When a Zn dopant on a Cr site (ZnCr) in C11b AlCr2 in I4/mmm (1 in 18) is calculated with r²SCAN, the a-axis lattice constant is 2.926 Å, the lattice parameter c is 8.705 Å, the mean dopant–neighbour distance over the 4 closest atoms is 2.519 Å and the ΔV_atom/V_atom is 0.592 %.
When a Se dopant on a Te site (SeTe) (site 3 of 6) in Cd2MgTe3 in P3m1 (1 in 18) is calculated with r²SCAN, the a-axis lattice constant is 4.601 Å, the lattice parameter c is 22.50 Å, the mean dopant–neighbour distance over the 4 closest atoms is 2.687 Å and the ΔV_atom/V_atom is -1.091 %.
We ran r²SCAN on ordered ZnS0.25Se0.75 in P3m1 and found that its a-axis lattice constant is 3.951 Å and its lattice parameter c is 12.98 Å.
When Be substituting for Si (site 1 of 5) in SiC in P3m1 (5% Be) is calculated with r²SCAN, the a-axis lattice constant is 3.072 Å, the lattice parameter c is 12.60 Å, the mean dopant–neighbour distance over the 4 closest atoms is 1.918 Å and the ΔV_atom/V_atom is -0.262 %.
We ran r²SCAN on a K dopant on a Sr site (KSr) (12-fold site) in Ge2Pt4Sr3 in C2/m (1 in 9) and found that its a-axis lattice constant is 11.60 Å, its b is 4.290 Å, its lattice parameter c is 9.108 Å, its mean dopant–neighbour distance over the 12 closest atoms is 3.462 Å and its ΔV_atom/V_atom is 0.680 %.
When a Fe dopant on an Al site (FeAl) in Heusler AlNi2Ti (1 in 8) is calculated with PBEsol, the a-axis lattice constant is 5.811 Å, the mean dopant–neighbour distance over the 8 closest atoms is 2.582 Å and the ΔV_atom/V_atom is -0.762 %.
We ran r²SCAN on an O dopant on a N site (ON) in AtH4N in P-43m (1 in 8) and found that its a-axis lattice constant is 4.441 Å and its mean dopant–neighbour distance over the 4 closest atoms is 1.145 Å.
When N substituting for C (site 2 of 2) in Lu4B3C4 in P2/m (1 in 16) is calculated with PBEsol, the a-axis lattice constant is 3.357 Å, the b is 3.438 Å, the lattice parameter c is 11.64 Å, the average distance from the dopant site to its nearest neighbor is 1.469 Å and the ΔV_atom/V_atom is -0.516 %.
We ran r2SCAN+rVV10 on ordered MoS0.5Te1.5 in P-6m2 and found that its a-axis lattice constant is 3.444 Å and its lattice parameter c is 27.49 Å.
When a Zr dopant on a Mo site (ZrMo) in wolframite-type MgMoO4 in P2/c (25% Zr) is calculated with HSE06, the a-axis lattice constant is 4.708 Å, the b is 5.736 Å, the lattice parameter c is 5.020 Å and the ΔV_atom/V_atom is 4.095 %.
When an As dopant on a S site (AsS) in Ag2HgSSe3Si in Cm (1 in 4) is calculated with r²SCAN, the a-axis lattice constant is 8.198 Å, the b is 8.200 Å, the lattice parameter c is 7.215 Å, the average distance from the dopant site to its nearest neighbor is 2.332 Å and the ΔV_atom/V_atom is 1.032 %.
When Co substituting for Mo in MoN in P3m1 (1 in 18) is calculated with r²SCAN, the a-axis lattice constant is 2.854 Å, the lattice parameter c is 2.843 Å, the mean dopant–neighbour distance over the 6 closest atoms is 2.237 Å and the ΔV_atom/V_atom is -0.474 %.